DFT-r2SCAN gives the Si-H pair (Si_{C}–Hᵢ) in 4H-SiC (4H polytype, charge -1, Cs symmetry, local vibrational mode: the 2nd highest of 3) a mode frequency (harmonic) of 1461 cm-1 and a harmonic LVM frequency ω after D-for-H substitution at the defect of 1076 cm-1.

rev-vdW-DF2 gives the band of the twist of SiH2 bonded to two Ge (one mode per cell) at the reacting site after the step SiH2(g) → SiH2* (at neighbouring atoms of two dimers in one row (bare Ge and bare Ge)) on clean Si(001)-2×1 (2.4 nm² cell) (remark: the product may have lower forms) a harmonic normal-mode frequency of 539 cm-1.

DFT-PBEsol predicts that the band of the antisymmetric deformation of CH3 bonded to Si (4 modes per cell) at the reacting site after the step N-H* + SiMe3(NMe2) → N-SiMe2(NMe2)* + CH4 on (0001)-oriented β-Si₃N₄ with 6.0 NH₂ and 6.0 NH surface species per nm² (1.5 nm² surface cell) (remark: such values missed their lab check in r2SCAN+rVV10; the product may have lower forms) has an intensity-weighted ⟨ν̃_harm⟩ of 1387 cm-1.

RPBE at r2SCAN's lattice gives the Si-Sr pair (Si_{Hf}–Sr_{Hf}) in monoclinic HfO₂ (P2₁/c, No. 14) (charge -2, C1 symmetry, local vibrational mode: the 3rd highest of 3) (remark: its lab check passed, but had no case like this; may lie within the host's longitudinal optical band) a mode frequency (harmonic) of 823 cm-1.

HSE06 at r2SCAN's lattice gives a vacancy of Si next to interstitial H in zinc-blende SiGe (F-43m) (an ordered alloy, charge +1, C3v symmetry, local vibrational mode: the highest of 2, mainly a stretch of Ge-H) (remark: the cell may be too small) an ω_harm (64-site cell, 1 k-point) of 2039 cm-1.

DFT-r2SCAN gives the C-Zr pair (C_{Si}–Zr_{Si}) in alpha-quartz SiO₂ (charge 0, C1 symmetry, local vibrational mode: the 4th highest of 5, in a phonon gap) (remark: its lab check passed, but had no case like this; the structure may be metastable in r2SCAN) a mode frequency (harmonic) of 938 cm-1 and a harmonic frequency with ¹³C substituted for ¹²C at the defect C atom of 926 cm-1.

PBEsol at r2SCAN's lattice predicts that As on N's site next to P on N's site in wurtzite GaN (P63mc) (charge +2, C1 symmetry, local vibrational mode: the highest of 2, in a phonon gap) (remark: its lab check passed, but had no case like this) has a mode frequency (harmonic) of 449 cm-1.

rev-vdW-DF2 gives the band of the bend of OH bonded to two Al (the highest in wavenumber of 3 such; 5 modes per cell) at the reacting site before the step O-H* + MoF6 → O-MoF5* + HF on surface-hydroxylated α-Al₂O₃(0001) with bridge-bonded OH at an areal density of 15.3 nm⁻² (1.4 nm² surface cell) (remark: such values missed their lab check in r2SCAN+rVV10) an intensity-weighted ⟨ν̃_harm⟩ of 929 cm-1.

DFT-r2SCAN gives the Ge-N pair (Ge_{Y}–N_{O}) in cubic Y₂O₃ (charge 0, C1 symmetry, local vibrational mode: the only one found about its light atoms, mainly a stretch of Ge-N) (remark: its lab check passed, but had no case like this; the defect has a further local mode, which wasn't calculated) a mode frequency (harmonic) of 708 cm-1 and a ν̃_harm (¹⁴N → ¹⁵N at the defect's N) of 689 cm-1.

DFT-PBEsol predicts that the band of the Ge-H stretch of GeH bonded to two Ge (one mode per cell) at the reacting site after the step GeH3* → GeH* + H2(g) (at the two atoms of one dimer (Ge-GeH3 and Ge-H)) on Ge(001)-(2×1) surface terminated with hydrogen except at the reaction site (2.6 nm² surface cell) (remark: the product may have lower forms) has a harmonic normal-mode frequency of 1712 cm-1.

ωB97X-D3(BJ) predicts that gaseous Rh(NH2)⁻ (doublet, anion of: amidorhodium) has a harmonic vibrational wavenumber (mode 1 of 6, in increasing order) of 483 cm-1, a harmonic vibrational wavenumber (mode 2 of 6, in increasing order) of 627 cm-1, a harmonic vibrational wavenumber (mode 3 of 6, in increasing order) of 736 cm-1, a harmonic vibrational wavenumber (mode 4 of 6, in increasing order) of 1546 cm-1, a harmonic vibrational wavenumber (mode 5 of 6, in increasing order) of 3419 cm-1 and a harmonic vibrational wavenumber (mode 6 of 6, in increasing order) of 3500 cm-1.

r2SCAN+rVV10 gives the band of the torsion of OH bonded to Ga (mixed with the skeletal bend at Ga bonded to four O; the lower in wavenumber of 2 such; 3 modes per cell) on hydroxylated β-Ga2O3(010), with 5.8 terminal OH and 5.8 bridging OH per nm² (1.4 nm² cell) (remark: such values missed their lab check in r2SCAN+rVV10; noisy force constants; less sure, as it couples to atoms that were held) an intensity-weighted ⟨ν̃_harm⟩ of 441 cm-1.